Simulation summary

At the SevenNet-0 (machine-learned potential) level, a Cr substitutional on Pd (site 1 of 2) in tetragonal Pd₃NiSe₄ [P4₂/m] (site fraction 1/12) shows a ΔE_sub of 0.55 eV. At the GGA-PBEsol level, an In substitutional on Ti in monoclinic Ti₂Pd₃ [C2/m] (site fraction 1/12) shows a ΔE_sub of 0.11 eV. At the GGA-PBEsol level, the rutile MgF₂(110) surface (9.8 Å thin film) shows a surface energy σ of 0.68 J m-2. At the MACE-MPA-0+D3(BJ) (machine-learned potential) level, cubic Bi₁₂SnO₂₀ [I23] shows a bulk elastic modulus of 55 GPa. According to HSE12s, Ta4BiS7 [C2/m] (close pair) (remark: doubtful: it includes the strain energy of another functional's geometry) has a pairwise interaction energy ΔE_int (positive = repulsive) of -0.039 eV. At the HISS level, Mg5ZnGa6 [Immm] shows a calculated band gap E_g of 0.00 eV. At the HSE level, an Al substitutional on Hg (site 3 of 4) in monoclinic MgHg₄Te₅ [Cm] (site fraction 1/12) shows a calculated largest eigenvalue gap in the neighborhood of the Fermi level of 0.335 eV and a calculated HOMO-LUMO energy gap ΔE_HL of 0.000 eV. According to LDA, a neutral O-site vacancy in cubic Li₃SrNb₄O₁₂ [Im3̄] (periodic cell with 40 atoms) has an average DOS within approximately ±0.4 eV of the Fermi level of 0.216 states/eV per atom.